First-principles data

When the Sr_Hf–W_Hf pair in monoclinic HfO2 (charge -1, spin 1/2, about C1 symmetry, nucleus: O with 1 W at 1.91 Å, 1 Hf at 2.07 Å and 1 Sr at 2.46 Å, 1.91 Å from the atom with the most spin) is calculated with r2SCAN on HSE06 geometries (remark: the sign means little, as η is near 1), the electric quadrupole interaction constant eQV_zz/h of O-17 is -3.06 MHz.
When the F_O–Li_Ga pair in beta-Ga2O3 (C2/m, #12) (charge 0, spin 1/2, on the Ga site with 4 O at a mean 1.84 Å and the O site with 3 Ga at a mean 1.91 Å, about C1 symmetry, nucleus: O with 2 Ga at 1.89 to 2.02 Å and 1 Li at 1.95 Å, with the most spin) is calculated with r2SCAN on HSE06 geometries, the electric quadrupole interaction constant eQV_zz/h of O-17 is -11.0 MHz and the net spin within the atom's Voronoi cell is 0.757 electrons.